compound & system & method & remark & energy of the broken-symmetry triplet relative to the broken-symmetry singlet [kJ/mol] \\
\hline
gaseous Ni(iPr-dad)2 & iPr-dad: 1,4-diisopropyl-1,4-diazabutadiene & ωB97M-V//PBE0-D3(BJ) & spin-contaminated & 23.9 \\